Li4Br3Cl (Pm-3m) by r2SCAN => electron effective mass 0.39 electron masses
InSe (#160), nanosheet, 2-layer stack by LDA => electron effective mass 0.14 electron masses
SrCaTiSnO6 (#47) by rSCAN (remark: doubtful) => electron effective mass 1.87 electron masses
half-Heusler LiZnAs (F-43m) by RPBE => electron effective mass 0.04 electron masses